DFT results

With DFT (r2SCAN), we obtain for an O atom (neighbours In at 2.04 Å (which has 5 O), In at 2.05 Å (5 O), In at 2.22 Å (5 O); 2.55 Å from the defect) at an O vacancy holding one H (charge -1; as H on metal; the missing O was bonded to 3 In and 1 Ga; nearest metals In at 1.6 Å, Ga at 1.7 Å, In at 2.4 Å, In at 2.4 Å and Ga at 3.6 Å) in amorphous In-Ga-O with In:Ga = 1:1 (remark: such values missed their lab check; a learned potential made the glass; metals trap two of the electrons, and in HSE06 such forms are almost never as stable as charge +1; the sign means little, as η is near 1) a C_Q(¹⁷O) of 3.34 MHz and an asymmetry parameter of the nuclear quadrupole interaction of 0.96. With r2SCAN+rVV10, we obtain for H-covered GaAs(110) at a coverage of 17.7 H atoms/nm², starting from the clean surface (1.35 nm² cell) (remark: a rebuilt layer, which a real surface needn't reach) a mean Bader charge before the modification, lifted surface As bonded to 2 H of the added atoms of -0.63 e, a mean Bader charge after the modification, lifted surface As bonded to 2 H of the added atoms of 0.17 e, a mean d(As–Ga) of intact back bonds before modification (lifted surface As bearing 2 added H) of 2.417 angstrom and a d_avg of uncleaved arsenic–gallium back bonds once the surface is modified (lifted surface As carrying 2 added H) of 2.495 angstrom.